Calculated properties

* Hf2SSe5Zr [No. 8]: PBE+D3(BJ) mean Hf–neighbor distance (6 nearest neighbors) 2.638 angstrom, mean Zr–neighbor distance (6 nearest neighbors) 2.684 angstrom
* ordered HfSn0.5Si0.5O4 [No. 2]: PBE mean Hf–neighbor distance (6 nearest neighbors) 2.160 angstrom
* C3Hf4N3Nb2 [No. 6]: PBEsol mean Hf–neighbor distance (6 nearest neighbors) 2.254 angstrom
* ordered Hf0.5Zr0.5Ta2Nb3N6 [No. 8]: PBEsol mean Hf–neighbor distance (6 nearest neighbors) 2.238 angstrom, mean Zr–neighbor distance (6 nearest neighbors) 2.254 angstrom
* Hf2O8TiV [No. 21]: PBEsol mean Hf–neighbor distance (6 nearest neighbors) 2.051 angstrom